Compound  Case  Method  Remark  r(Si–H) (newly formed bond, product) [Å]
amorphous SiO2 surface bearing 4.1 OH per square nanometer  etch step (*O)2SiF2 + H(g) → (*O)SiHF2 + *O• (H• breaking the Si-O back bond, from the Si side; once the site has reacted with 1 HF), cleaving the 1.61 Å bond of one Si at the site, initially bound to F (1.57, 1.58 Å) and O (1.60, 1.61 Å), 1.45 nm² slab cell  r2SCAN+rVV10  its electronic state is in doubt; one patch of a glass that a learned potential made; one site of one small amorphous model; other bonds change too; the surface is metastable, as it has a lower form  1.46